Calculated properties

With r²SCAN, we obtain for the (101) face of yttrium cobalt boride YCo4B4 (P4_2/nmc) (a half-occupied layer of Y2B2 termination above Co, Co2B3, Co, Co, Co2B3, Co, Y2B2 and Co) a surface energy σ of 2.74 J m⁻².